DFT results

Task: estimate the DFT-LDA result for monoclinic YCuSe2 in C2/m.
Answer: mean electron mass 0.62 electron masses

Q: What does r2SCAN+SOC give for TaNb2Mo5 in I4/mmm (-1% biaxial strain in the (001) plane)?
A: The calculated band gap is 0.0 eV.

Q: What does r2SCAN meta-GGA give for orthorhombic dicadmium stannate (Cd2SnO4) in Pbam (remark: without LO-TO splitting)?
A: The top optical phonon is 611 cm⁻¹.

Q: What does HSE06 hybrid DFT give for VAu2 in I4/mmm (remark: not the ground state)?
A: The density of states within about 0.2 eV of the Fermi level is 0.334 states/eV per atom, the spin polarisation near the Fermi level is -16.74 % and the largest spin moment on one atom is 2.530 μB.

Q: What does AM05 give for orthorhombic Bi2VO5 in Cmc21?
A: The density of states within about 0.4 eV of the Fermi level is 0.289 states/eV per atom, the spin polarisation near the Fermi level is 50.87 % and the largest spin moment on one atom is 0.820 μB.

Task: estimate the r2SCAN meta-GGA result for AlPS2Se2 in C2.
Answer: calculated band gap 2.1 eV

Task: estimate the r2SCAN meta-GGA result for tetragonal WPtCu in I4mm.
Answer: resistivity from phonons at 300 K (in the basal plane) 13.17 μΩ cm, resistivity from phonons at 300 K (along c) 19.48 μΩ cm, electron-phonon coupling constant λ 0.300 and electrons' mean free path at 300 K 9.413 nm

Q: What does r2SCAN meta-GGA give for rhombohedral IrPt3Rh4 in R-3m (pressurized to 3 GPa)?
A: The change in volume is -1.006 %.

Task: estimate the r2SCAN meta-GGA result for hexagonal HfZrCTe in P63mc.
Answer: volume 18 Å³ per atom

Q: What does HSE06 hybrid DFT give for Sc2TiAlO in P4/mmm?
A: The volume is 16 Å³ per atom.

Task: estimate the r2SCAN+rVV10 result for tetragonal Hf2Ge in I4/mcm.
Answer: energy of formation -0.7 eV per atom

Task: estimate the MACE-MPA-0+D3(BJ) (machine-learned potential) result for monoclinic ZnCdOS in Cc.
Answer: shear modulus (Hill average) 22.81 GPa, Young's modulus (Hill average) 62.99 GPa, highest zone-centre vibration of the computed cell 455.4 cm⁻¹, energy of mixing from Cd2OS and Zn2OS in the I-42d structure -9.419 meV/atom, Poisson's ratio (Hill average) 0.381 and longitudinal speed of sound in a polycrystal 4.709 km/s

Q: What does DD-RSH-CAM give for rhombohedral ScIn3AlN5 in R3m ([1-100] axis strained by +3%, remaining dimensions unchanged)?
A: The calculated smallest direct gap is 1.478 eV.

Task: estimate the M08-SO result for wurtz-stannite Cu2CdSiSe4 ([010] axis strained by +3%, remaining dimensions unchanged).
Answer: calculated smallest direct gap 3.636 eV

Task: estimate the DFT (PBEsol) result for monoclinic MgZnSb2O7 in C2.
Answer: volume 14 Å³ per atom

Task: estimate the N12 result for orthorhombic Mn4Fe2Si3Ge3 in Imm2 (remark: doubtful: it includes the strain energy of another functional's geometry).
Answer: energy of formation -0.3 eV per atom

Task: estimate the DFT (PBEsol) result for cubic TlTaF6 in Fm-3m.
Answer: hole mass (harmonic mean over directions) 0.902 m_e, shear modulus (Hill average) 4.12 GPa, Young's modulus (Hill average) 11.39 GPa, elastic constant C11 38.05 GPa and elastic constant C12 4.98 GPa

Q: What does DFT (PBEsol) give for tetragonal TiRh2Pd in P4/mmm?
A: The lowest optical phonon at the zone centre (negative if imaginary) is 152.1 cm⁻¹, the resistivity from phonons at 300 K (in the basal plane) is 12.41 μΩ cm, the resistivity from phonons at 300 K (along c) is 13.31 μΩ cm, the electron-phonon coupling constant λ is 0.312 and the electrons' mean free path at 300 K is 7.282 nm.

Q: What does MACE-MPA-0 (machine-learned potential) give for rhombohedral InGaPSb in R3m (in the InAlPSb lattice) (remark: without LO-TO splitting)?
A: The top optical phonon is 333 cm⁻¹.

Task: estimate the AM05 result for tetragonal NbMoN in P4/nmm.
Answer: density of states within about 0.2 eV of the Fermi level 0.301 states/eV per atom

Q: What does r2SCAN meta-GGA give for rhombohedral La2CoSn in R3m (+0.8% equibiaxial strain in (11-20))?
A: The strain normal to the (11-20) plane is -0.683 %.

Q: What does DFT (PBEsol) give for trigonal SnPbSi in P3m1?
A: The lowest optical phonon at the zone centre (negative if imaginary) is 23.13 cm⁻¹.

Task: estimate the r2SCAN+D4+SOC result for orthorhombic MgSiPAs in I212121.
Answer: volume 22 Å³ per atom

Q: What does HSE06 hybrid DFT give for monoclinic Rb2PbCd2Se4 in C2/m?
A: The lowest optical phonon at the zone centre (negative if imaginary) is 31.34 cm⁻¹.